1. Ir3Co5 (I4/mmm, #139): r2SCAN density of states within about 0.4 eV of the Fermi level 1.013 states/eV per atom, spin polarisation near the Fermi level -39.46 %, largest spin moment on one atom 2.085 μB
2. YTi2Al4 (I4/mmm, #139): PBEsol density of states within about 0.4 eV of the Fermi level 0.947 states/eV per atom
3. B1 scandium monoselenide, germanium-for-scandium substitution (GeSc), 1 in 16: r2SCAN+rVV10 density of states within about 0.4 eV of the Fermi level 0.586 states/eV per atom
4. Y4ScS5 (I4/mmm), neutral S vacancy (next to 6 Y), 50-atom cell: PBEsol density of states within about 0.4 eV of the Fermi level 0.466 states/eV per atom
5. Nb3Mo13 (Pm-3m, #221): LDA density of states within about 0.4 eV of the Fermi level 0.526 states/eV per atom
6. HfCo2Al5 (I4/mmm, #139): r2SCAN density of states within about 0.4 eV of the Fermi level 0.393 states/eV per atom
7. HfTi2B4 (Immm, #71), vanadium-for-titanium substitution, 1 in 10: HSE06 density of states within about 0.4 eV of the Fermi level 0.216 states/eV per atom
8. Mo7Ag (C2/m, #12), lithium-for-silver substitution (LiAg), 1 in 4: r2SCAN density of states within about 0.4 eV of the Fermi level 0.668 states/eV per atom
9. LuIr3B2 (P6/mmm, #191): r2SCAN density of states within about 0.4 eV of the Fermi level 0.297 states/eV per atom
10. CaCu12 (C2/m, #12), neutral copper monovacancy (VCu) (site 2 of 3), 26-atom cell: r2SCAN density of states within about 0.4 eV of the Fermi level 0.296 states/eV per atom
11. D03 Fe3Ga, zirconium-for-iron substitution (ZrFe) (next to 8 Fe), 1 in 24: r2SCAN+rVV10 density of states within about 0.4 eV of the Fermi level 0.749 states/eV per atom, spin polarisation near the Fermi level -55.87 %, net spin moment of the cell 57.82 μB, largest spin moment on one atom 2.835 μB
12. ordered BaInAs0.5P0.5 (Pmn2_1, #31): sX-LDA density of states within about 0.4 eV of the Fermi level 0.172 states/eV per atom
13. 2H-niobium(IV) selenide, molybdenum-for-niobium substitution (MoNb), 1 in 8: HSE06 density of states within about 0.4 eV of the Fermi level 0.522 states/eV per atom
14. Co2AlSi2 (P-3m1, #164), zinc-for-aluminum substitution (ZnAl), 1 in 9: HSE12 density of states within about 0.4 eV of the Fermi level 0.230 states/eV per atom
15. theta-tantalum(III) nitride, zinc-for-tantalum substitution (ZnTa), 1 in 18: r2SCAN density of states within about 0.4 eV of the Fermi level 0.193 states/eV per atom
16. L12-ordered Fe3Pt, antimony-for-iron substitution (SbFe), 1 in 24: HSE06 (remark: doubtful: the cells may differ in a second way, such as a distortion that only some of them made, so their differences needn't come from the stated change) density of states within about 0.4 eV of the Fermi level 0.381 states/eV per atom, spin polarisation near the Fermi level -43.12 %, net spin moment of the cell 74.7 μB, largest spin moment on one atom 3.466 μB